Calculations on MnCr2Se6 (C2/m) with r2SCAN + SOC yield a μ$_{orb}$ of Mn (spins ∥ b) of 0.029 μ_B, a μ$_{orb}$ of Cr (spins ∥ b) of -0.010 μ_B, an orbital moment per Mn atom for M ∥ [0.48 0 1] of 0.026 μ_B and an orbital moment per Cr atom for M ∥ [0.48 0 1] of -0.006 μ_B.

Calculations on MnAgZn3 (Cmcm) with r2SCAN + SOC yield a m$_{orb}$(Mn) for M ∥ a of 0.007 μ_B and a Mn orbital moment for magnetization along the c axis of 0.007 μ_B.